At the HSE06 ΔSCF on r²SCAN+rVV10 geometries level, a surface Hf atom (bonded to 6 O, and to N of the adsorbate; 1.8 Å below the adsorbate-free surface's top heavy atom; one of 2 alike) beside the adsorbed product of the step O-Zr(NMe2)3* + H2O → O-Zr(NMe2)2(OH)* + HNMe2 (earlier: Zr(NMe2)4 binds at O-H and loses NMe2 as HNMe2) on hydroxylated monoclinic HfO2(-111), with 2.3 terminal OH and 2.3 bridging OH per nm² (coverage 0.76 per nm²) (remark: its lab check passed, but had no case like this; the product may have lower forms; less sure for a transition metal in a compound) shows a XPS chemical shift of Hf 4f7/2 from the substrate component of 0.03 eV.